r²SCAN+rVV10 predicts that ZnCs2GeTe4 in No. 121 has a me* of 0.44 m₀.
r²SCAN+rVV10 gives the francium plutonium iodide Fr2PuI6 in No. 225 a me* of 4.00 m₀.
r²SCAN+U+rVV10 gives FeTlO2Br2 in No. 25 a me* of 0.51 m₀.
r²SCAN+U gives TiFeZnLaO6 in No. 7 a me* of 11.00 m₀.